{"compound": "monoclinic CaCoF5", "space_group": "C2/c", "method": "r²SCAN+U", "energy above hull [meV/atom]": 0.0, "density [g/cm³]": 3.24}